C₂₄H₁₆Cu₂FeI₄N₈ (P1̄); r²SCAN+rVV10; band-gap shift per unit pressure: 30.4 meV/GPa; calculated volumetric deformation potential of the energy gap: -0.56 eV; calculated derivative of the smallest direct gap with respect to ln V: -0.14 eV; bulk modulus −V(∂P/∂V): 18.5 GPa
CaMn₂Sb₂ (P3̄m1); r²SCAN+rVV10; Mn quadrupolar coupling constant C_Q (absolute value): 9.02 MHz; frequency of the uppermost Mn NQR line: 2.71 MHz; V_zz(Sb): -0.61 ×10²¹ V/m²; η_Q(Sb): 0.00; Sb quadrupolar coupling constant C_Q (absolute value): 8.07 MHz; frequency of the uppermost Sb NQR line: 2.42 MHz
ordered Rh₂As₀.₅P₀.₅ (P4/mmm); r²SCAN (remark: metallic, and in good metals electrons carry most of the heat); B/G: 2.74; v_l: 5.87 km/s; shear sound velocity: 2.90 km/s; Debye-averaged speed of sound: 3.26 km/s; T_D: 397 K; κ_ph,min: 1.1 W/m·K
SrNiSi2 (R-3m); r²SCAN; absorptive part of the interband relative permittivity at 0.5 eV: 14; absorptive part of the interband relative permittivity at 0.75 eV: 14; absorptive part of the interband relative permittivity at 1 eV: 13; absorptive part of the interband relative permittivity at 1.25 eV: 13; absorptive part of the interband relative permittivity at 1.5 eV: 11; absorptive part of the interband relative permittivity at 2 eV: 9.5
Ba₂Sr₄Sb₃F₂ (I4/mmm); r²SCAN+rVV10; formation energy: -2.02 eV atom⁻¹
sulfur (S) (P3₂21); r²SCAN+rVV10; number of 3p electrons per sulfur atom in filled states: 4.1; normalized first moment of the occupied S 3p projected density of states about the VBM: -3.47 eV
CaCoBN (P4/nmm); r²SCAN; mean net atomic charge of Ca from Bader analysis: 1.47 e; mean net atomic charge of Co from Bader analysis: 0.03 e; mean net atomic charge of B from Bader analysis: 0.59 e; mean net atomic charge of N from Bader analysis: -2.09 e
Mg₃Sb (Pm3̄m); r²SCAN; D(E_F) with spin-orbit interaction: 0.37 per eV per atom
Ti₅Sb₃S (P6₃/mcm); r²SCAN; bare plasma frequency ω_pl: 2.45 eV; Fermi velocity v_F (rms): 2.61 ×10⁵ m/s; ρ_0λ product: 22.5 ×10⁻¹⁶ Ω m²; min. plasma freq.: 2.12 eV; maximum plasma energy ħω_p: 3.01 eV; product of bulk resistivity and mean free path (ρ_0λ) along the optimal axis: 15.5 ×10⁻¹⁶ Ω m²
FeRhIr₃B₃ (Pmmm); r²SCAN; maximum integrated spin magnetization within an atomic sphere: 3.36 μ_B
CsMnBr₂Cl (P4/mmm); r²SCAN+U+rVV10; mean net atomic charge of Cs from Bader analysis: 0.85 e; mean net atomic charge of Mn from Bader analysis: 1.41 e; mean net atomic charge of Br from Bader analysis: -0.74 e; mean net atomic charge of Cl from Bader analysis: -0.78 e
ThRuH₃ (Cmcm); r²SCAN; volume-specific absorption cross-section σ_abs/V of a small sphere in H₂O (400–700 nm): 11 μm²/μm³; volume-specific absorption cross-section σ_abs/V of a small sphere in H₂O (700–1350 nm): 5.6 μm²/μm³